DFT results

| Compound | System | Functional | Remark | NQCC C_Q for ²H [MHz] | Asymmetry η<sub>Q</sub> of the quadrupole coupling tensor |
|---|---|---|---|---|---|
| amorphous InGaZnO4 (cooled at 270 K/ps) | H atom (of a hydroxyl; nearest O at 0.990 and 1.85 Å; its O has In at 2.18 Å (which has 5 O), In at 2.20 Å (5 O), Zn at 2.45 Å (4 O)) at an O vacancy holding two H (charge +2; as one H on metal and a hydroxyl; the missing O was bonded to 2 In and 2 Ga; nearest metals Ga at 1.8 Å, In at 2.0 Å, Ga at 2.4 Å, In at 2.6 Å and In at 3.7 Å) | DFT (r2SCAN) | such values missed their lab check, which had only other elements; a learned potential made the glass | 0.222 | 0.02 |
| amorphous In-Ga-Zn-O (In:Ga:Zn = 2:2:1) | H atom (of a hydroxyl; nearest O at 0.990 and 1.69 Å; its O has Ga at 1.97 Å (which has 5 O), Ga at 1.99 Å (5 O), Zn at 2.37 Å (5 O)) at interstitial H (charge +1; as a hydroxyl; nearest metals Ga at 2.3 Å, Ga at 2.5 Å, Ga at 2.5 Å, In at 2.6 Å and Zn at 3.0 Å) | LAK on r2SCAN geometries | such values missed their lab check, which had only other elements; a learned potential made the glass | 0.210 | 0.04 |
| amorphous In-Ga-Zn-O (In:Ga:Zn = 1:2:1) | H atom (neighbours Zn at 1.70 Å (which has 3 O), Zn at 1.71 Å (3 O); nearest O at 2.87 and 2.87 Å) at an O vacancy holding one H (charge +1; as H on metal; the missing O was bonded to 1 Ga and 3 Zn; nearest metals Zn at 1.7 Å, Zn at 1.9 Å, Zn at 2.1 Å, Ga at 2.7 Å and In at 3.5 Å) | HSE06 on r2SCAN geometries | such values missed their lab check, which had only other elements; a learned potential made the glass | 0.050 | 0.72 |
| amorphous In-Ga-Zn oxide (In:Ga:Zn = 1:3:2) | H atom (of a hydroxyl; nearest O at 1.013 and 1.62 Å; its O has Ga at 1.97 Å (which has 4 O), Zn at 2.00 Å (4 O), Zn at 2.08 Å (4 O)) at interstitial H (charge +1; as a hydroxyl; nearest metals Ga at 2.5 Å, Zn at 2.6 Å, Zn at 2.6 Å, Zn at 2.7 Å and Zn at 2.7 Å) | HSE06 on r2SCAN geometries | such values missed their lab check, which had only other elements; a learned potential made the glass | 0.163 | 0.04 |
| amorphous In-Ga-Zn oxide (In:Ga:Zn = 2:1:1) | H atom (neighbours Zn at 1.61 Å (which has 3 O), In at 2.09 Å (5 O); nearest O at 2.46 and 2.65 Å) at interstitial H (charge -1; as H on metal; nearest metals Zn at 1.6 Å, In at 2.1 Å, Ga at 2.7 Å, Zn at 2.8 Å and In at 3.2 Å) | HSE06 on r2SCAN geometries | such values missed their lab check, which had only other elements; a learned potential made the glass; usually not the lowest form at this charge | 0.064 | 0.21 |
| amorphous In-Ga-Zn-O (In:Ga:Zn = 3:1:1) | H atom (neighbours Ga at 1.63 Å (which has 4 O), In at 2.32 Å (5 O); nearest O at 2.58 and 2.59 Å) at an O vacancy holding one H (charge -1; as H on metal; the missing O was bonded to 3 In and 1 Ga; nearest metals Ga at 1.7 Å, In at 2.4 Å, In at 2.6 Å, In at 2.9 Å and In at 3.4 Å) | HSE06 on r2SCAN geometries | such values missed their lab check, which had only other elements; a learned potential made the glass; it may ionize in a larger cell; metals trap two of the electrons, and in HSE06 such forms are almost never as stable as charge +1; includes a lasting rearrangement of the glass | 0.058 | 0.24 |
| amorphous In-Ga-Zn-O (In:Ga:Zn = 4:2:3) | H atom (of a hydroxyl; nearest O at 1.010 and 1.50 Å; its O has In at 2.08 Å (which has 6 O), In at 2.18 Å (5 O), Zn at 2.27 Å (5 O)) at interstitial H (charge +1; as a hydroxyl; nearest metals Zn at 2.5 Å, Zn at 2.5 Å, In at 2.5 Å, Ga at 2.8 Å and Ga at 2.8 Å) | LAK on r2SCAN geometries | such values missed their lab check, which had only other elements; a learned potential made the glass | 0.168 | 0.13 |
| amorphous indium-gallium oxide (3:1 In:Ga) | H atom (of a hydroxyl; nearest O at 0.972 and 2.32 Å; its O has In at 2.13 Å (which has 6 O), Ga at 2.20 Å (5 O), In at 2.25 Å (5 O)) at interstitial H (charge +1; as a hydroxyl; nearest metals In at 2.8 Å, Ga at 2.9 Å, In at 2.9 Å, In at 3.1 Å and In at 3.1 Å) | LAK on r2SCAN geometries | such values missed their lab check, which had only other elements; a learned potential made the glass; includes a lasting rearrangement of the glass | 0.280 | 0.01 |
| amorphous In-Ga-Zn-O (In:Ga:Zn = 1:1:4) | H atom (neighbours Zn at 1.74 Å (which has 3 O), Zn at 1.77 Å (3 O), Zn at 2.15 Å (3 O); nearest O at 2.95 and 3.02 Å) at an O vacancy holding one H (charge +1; as H on metal; the missing O was bonded to 4 Zn; nearest metals Zn at 2.0 Å, Zn at 2.0 Å, Zn at 2.0 Å, Zn at 3.0 Å and Zn at 3.4 Å) | DFT (r2SCAN) | such values missed their lab check, which had only other elements; a learned potential made the glass | -0.037 | 0.56 |
| amorphous In-Zn oxide (In:Zn = 2:1) | H atom (neighbours Zn at 1.78 Å (which has 3 O), In at 1.88 Å (4 O); nearest O at 2.63 and 2.73 Å) at an O vacancy holding two H (charge 0; as two H on metals; the missing O was bonded to 2 In and 2 Zn; nearest metals In at 2.1 Å, Zn at 2.2 Å, Zn at 2.3 Å, In at 2.3 Å and Zn at 3.3 Å) | DFT (r2SCAN) | such values missed their lab check, which had only other elements; a learned potential made the glass | 0.058 | 0.26 |
| amorphous gallium-zinc oxide (1:1 Ga:Zn) | H atom (of a hydroxyl; nearest O at 0.974 and 1.91 Å; its O has Ga at 1.97 Å (which has 5 O), Zn at 2.04 Å (5 O)) at interstitial H (charge -1; as a hydroxyl; nearest metals Ga at 2.4 Å, Zn at 2.4 Å, Ga at 2.7 Å, Ga at 2.8 Å and Ga at 2.8 Å) | LAK on r2SCAN geometries | such values missed their lab check, which had only other elements; a learned potential made the glass; metals trap two of the electrons, and in HSE06 such forms are almost never as stable as charge +1; includes a lasting rearrangement of the glass | 0.258 | 0.10 |
| amorphous indium-zinc oxide (1:1 In:Zn) | H atom (of a hydroxyl; nearest O at 1.022 and 1.48 Å; its O has Zn at 2.14 Å (which has 4 O), In at 2.19 Å (5 O), In at 2.23 Å (6 O)) at interstitial H (charge -1; as a hydroxyl; nearest metals Zn at 2.5 Å, In at 2.6 Å, In at 2.7 Å, Zn at 2.8 Å and In at 2.8 Å) | LAK on r2SCAN geometries | such values missed their lab check, which had only other elements; a learned potential made the glass; it may ionize in a larger cell; metals trap two of the electrons, and in HSE06 such forms are almost never as stable as charge +1; includes a lasting rearrangement of the glass | 0.135 | 0.04 |